Computed values

* BaSr2AlO (P4/mmm): PBEsol+D3 (remark: doubtful: the cell and its end members may not have kept one structure) mixing energy relative to Ba3AlO and Sr3AlO in the Pm-3m structure 7.615 meV/atom